First-principles data

Within r2SCAN+rVV10, Tl3PbZrTe4I [C2/c] is found to have a bulk modulus B0 of 26 GPa.

Within r2SCAN, K5AlO4 [Pbca] is found to have a bulk modulus B0 of 36 GPa.

orthorhombic PdPtSe2 [Pmmm, No. 47] was studied in r2SCAN+rVV10, where its bulk modulus B0 equals 106 GPa.

Within r2SCAN, rhombohedral Pb3Sb4O9 [R3, No. 146] is found to have a bulk modulus B0 of 16 GPa.